Relaxed structures from a DFT study of CH3CN adsorbed on Si-terminated CoSi2(111) precovered with 5.4 N per nm²

They can include metastable forms and reference structures, such as a clean host or a free molecule. Learned potentials proposed many of the starting structures, and made any amorphous part.

A slab (Co36N6Si72), relaxed in rev-vdW-DF2 with the first 54 atoms held:
114
Lattice="11.3475 0 0 -5.6737 9.8272 0 0 0 27.5" pbc="T T F"
Si 0 2.184 6
Si 3.783 2.184 6
Si 7.565 2.184 6
Si -1.891 5.46 6
Si 1.891 5.46 6
Si 5.674 5.46 6
Si -3.782 8.735 6
Si 0 8.735 6
Si 3.783 8.735 6
Co 1.891 1.092 6.772
Co 5.674 1.092 6.772
Co 9.456 1.092 6.772
Co 0 4.368 6.772
Co 3.783 4.368 6.772
Co 7.565 4.368 6.772
Co -1.891 7.643 6.772
Co 1.891 7.643 6.772
Co 5.674 7.643 6.772
Si 0 0 7.544
Si 3.783 0 7.544
Si 7.565 0 7.544
Si -1.891 3.276 7.544
Si 1.891 3.276 7.544
Si 5.674 3.276 7.544
Si -3.783 6.552 7.544
Si 0 6.552 7.544
Si 3.783 6.552 7.544
Si 1.891 1.092 9.088
Si 5.674 1.092 9.088
Si 9.456 1.092 9.088
Si 0 4.368 9.088
Si 3.783 4.368 9.088
Si 7.565 4.368 9.088
Si -1.891 7.643 9.088
Si 1.891 7.643 9.088
Si 5.674 7.643 9.088
Co 0 0 9.861
Co 3.783 0 9.861
Co 7.565 0 9.861
Co -1.891 3.276 9.861
Co 1.891 3.276 9.861
Co 5.674 3.276 9.861
Co -3.783 6.552 9.861
Co 0 6.552 9.861
Co 3.783 6.552 9.861
Si 0 2.184 10.633
Si 3.783 2.184 10.633
Si 7.565 2.184 10.633
Si -1.891 5.46 10.633
Si 1.891 5.46 10.633
Si 5.674 5.46 10.633
Si -3.782 8.735 10.633
Si 0 8.735 10.633
Si 3.783 8.735 10.633
Si 3.821 0.011 12.184
Si 7.583 0.006 12.153
Si -1.884 3.273 12.172
Si 1.895 3.257 12.198
Si 5.708 3.265 12.198
Si 3.793 6.51 12.173
Si -3.775 6.555 12.184
Si 0.035 6.556 12.186
Si 5.685 9.804 12.156
Co -1.866 5.47 12.926
Co 3.781 8.703 12.891
Co -3.755 8.764 12.927
Co 0.051 8.751 12.937
Co -0.011 2.141 12.954
Co 3.809 2.181 12.963
Co 7.594 2.169 13.022
Co 1.895 5.443 12.989
Co 5.682 5.442 13.005
Si 1.901 1.117 13.745
Si 5.677 1.1 13.749
Si 9.468 1.062 13.718
Si 0.004 4.322 13.737
Si 3.785 4.357 13.727
Si 7.595 4.397 13.717
Si 5.71 7.636 13.67
Si -1.86 7.688 13.685
Si 1.896 7.614 13.783
Si 3.81 8.7 15.08
Si -1.855 5.543 15.156
Si -3.76 8.81 15.218
Si 0.08 8.763 15.214
Si -0.099 2.154 15.275
Si 3.792 2.21 15.283
Si 7.589 2.276 15.263
Si 1.728 5.466 15.319
Si 5.76 5.482 15.348
Co 5.794 7.659 15.937
Co 3.755 4.462 16.033
Co -1.806 7.758 15.987
Co 1.813 1.133 16.098
Co 5.708 1.094 16.089
Co -0.144 4.241 16.066
Co 7.677 4.42 16.129
Co 1.811 7.607 16.125
N 7.595 1.11 16.638
Co 9.371 2.393 16.629
Si 1.949 3.3 16.634
N 4.525 6.126 16.639
Si -3.592 6.625 16.65
Si 3.745 0.095 16.659
Si 5.675 3.316 16.681
Si -0.086 6.533 16.873
Si 3.037 9.741 17.116
Si 0.243 0.095 17.349
N 10.066 0.872 17.573
Si -1.938 4.312 17.649
Si 4.263 7.453 17.682
N 2.745 8.199 17.842
N -0.484 5.187 17.88
N 5.756 8.276 17.893
